Simulation summary

According to r2SCAN meta-GGA, InB$_2$P$_2$Sb (P3m1) (remark: without LO-TO splitting) has an ω$_{max}$(Γ) of 694 cm-1. At the PET-OMAD-S (machine-learned potential) level, Ta$_3$W$_4$Ru (Pmm2) (remark: without LO-TO splitting) shows an ω$_{max}$(Γ) of 254 cm-1. At the GGA-PBEsol level, Be2CdZn2S5 (R3m) (on the lattice of Be2CdZn2Se5) (remark: without LO-TO splitting) shows an ω$_{max}$(Γ) of 543 cm-1. At the HSE06 hybrid DFT level, Hf$_2$NbSb (P4/mmm) (remark: without LO-TO splitting) shows an ω$_{max}$(Γ) of 207 cm-1. At the GGA-PBEsol level, Be2SSe (I-42d) (at 8 GPa) (remark: without LO-TO splitting) shows an ω$_{max}$(Γ) of 688 cm-1. According to GGA-PBEsol, TaAlF6 (Fm-3m) (remark: without LO-TO splitting) has an ω$_{max}$(Γ) of 669 cm-1. According to PET-OMat-S (machine-learned potential), PtPbF6 (R-3) (remark: without LO-TO splitting) has an ω$_{max}$(Γ) of 560 cm-1. According to PET-OMAD-S (machine-learned potential), BaAgZn2Ga (Imm2) (at 1 GPa) (remark: without LO-TO splitting) has an ω$_{max}$(Γ) of 181 cm-1.